DFT results

DFT-PBEsol gives F4LuNa (#141) an isochoric thermal pressure coefficient γV at 300 K calculated with PBEsol of 5.05 MPa/K. DFT-PBEsol predicts that Cs2S4SiZn (#5) has an isochoric thermal pressure coefficient γV at 300 K calculated with PBEsol of 1.72 MPa/K. DFT-PBEsol predicts that As3MgRbRu4Si (#139) has an isochoric thermal pressure coefficient γV at 300 K calculated with PBEsol of 1.98 MPa/K. DFT-PBEsol predicts that BeSiO3 (Aem2) has an isochoric thermal pressure coefficient γV at 300 K calculated with PBEsol of 0.76 MPa/K.